wurtzite zinc(II) oxide (space group P6_3mc, No. 186), vacancy–Cu complex (V(Zn)–Cu(Zn)), charge 0, spin 3/2, about C1 symmetry, nucleus: Zn with 4 O at 1.94 to 2.01 Å, 3.18 Å from the atom with the most spin
functional: PBEsol on HSE06 geometries
remark: another electronic state than HSE06's; sensitive to the k-mesh
⁶⁷Zn quadrupolar coupling constant C_Q: 7.61 MHz
N↑ − N↓ in the atom's Voronoi cell: 0.025 electrons

InGaZnO4 (space group P2/m), Hf on In's site next to a vacancy of Zn, Ga and Zn ordered in rows, charge 0, spin 1/2, on the In site with 6 O at a mean 2.19 Å, about C1 symmetry, nucleus: Zn with 4 O at 1.97 to 1.99 Å, 1.99 Å from the atom with the most spin
functional: DD-PBE0 on HSE06 geometries
remark: this charge is never the stable one
⁶⁷Zn quadrupolar coupling constant C_Q: 10.5 MHz
N↑ − N↓ in the atom's Voronoi cell: 0.002 electrons